According to r2SCAN+rVV10, WMg$_{3}$P$_{4}$ (P-1, no. 2) has a formation energy per atom of -0.5 eV/atom.
At the r²SCAN level, Al$_{5}$AuSi$_{4}$ (Cmcm, no. 63) shows a net spin moment of 0.0 μB/atom.
At the r²SCAN level, V$_{2}$Nb$_{13}$O$_{15}$ (P4/mmm, no. 123) shows a largest local moment of 1.37 μB, a saturation magnetization of 0.00 T, a Fermi-level spin polarization magnitude of 0.00 % and an energy change from FM to the most stable non-FM ordering of -99 meV per magnetic atom.
At the r2SCAN+DMFT at 600 K with a fixed double counting, paramagnetic level, Ni3Pd2Cu3 (R-3m) (double counting: fixed, bands: r2scan, kelvin: 600) shows a paramagnetic DMFT band gap of 0.0 eV, a largest long-lived local moment of the paramagnet along a single axis from dynamical mean-field theory of 0.32 μB and a largest unscreened (instantaneous) local moment along one axis within DMFT of 1.00 μB.
At the derived from DFT (r2SCAN) level, AlO$_{4}$N (Pnma, no. 62) shows a r2SCAN mean-field band gap underlying one-shot GW of 3.53 eV.
At the r2SCAN+U level, the (10-10) face of IrNiSrO$_{6}$ (P312, no. 149) (remark: may be polar) shows a surface formation energy of 0.9 J/m^2.
At the r²SCAN level, hexagonal NbB$_{2}$ (plane: (0 0 1), along: 1 0 0) shows a peak shear stress of the perfect crystal on (001) along the a axis of 33.5 GPa and a shear strain at peak stress of 35 %.
At the r²SCAN level, Mn2Pt (I4/mmm) shows a largest local moment of 3.95 μB, a saturation magnetization of 0.00 T, a Fermi-level spin polarization magnitude of 0.00 % and an energy change from FM to the most stable non-FM ordering of -306 meV per magnetic atom.
At the r2SCAN+U+rVV10 level, RuSnNi$_{2}$O$_{6}$ (R3, no. 146) (remark: the magnetic order is undecided) shows a net spin moment of 0.0 μB/atom.
At the r²SCAN level, the (100) face of Mn$_{5}$O$_{8}$ (C2/m, no. 12) shows an ionisation energy of 4.4 eV.
At the r²SCAN level, BePdMn (P4/mmm, no. 123) shows a largest local moment of 3.95 μB, a saturation magnetization of 0.00 T, a Fermi-level spin polarization magnitude of 0.00 % and an energy change from FM to the most stable non-FM ordering of -144 meV per magnetic atom.
According to r2SCAN+U+rVV10, FeMnGeO$_{4}$ (Pnma, no. 62) has a mass density of 4.97 g/cm³ and a signed distance to the hull of all other phases (positive above) of 20 meV atom⁻¹.
At the PBEsol+DMFT at 600 K with a fixed double counting, paramagnetic level, AlGaInMnTi$_{4}$ (Pmmm, no. 47) (double counting: fixed, bands: pbesol, kelvin: 600) shows a paramagnetic DMFT band gap of 0.0 eV, a largest long-lived local moment of the paramagnet along a single axis from dynamical mean-field theory of 2.64 μB and a largest unscreened (instantaneous) local moment along one axis within DMFT of 3.09 μB.
At the r²SCAN level, the (3-1-21) face of Cr$_{6}$Ni$_{6}$BaGeO$_{18}$ (R-3, no. 148) shows an ionisation energy of 4.8 eV.
At the HSE06 level, Fe$_{3}$Sr$_{5}$F$_{19}$ (Cc, no. 9) shows an average altermagnetic splitting ⟨ΔE⟩ from HSE06 of 0.006 eV.
At the PBEsol level, Sn$_{4}$AuSc (R3m, no. 160) shows a formation energy per atom of -0.3 eV/atom.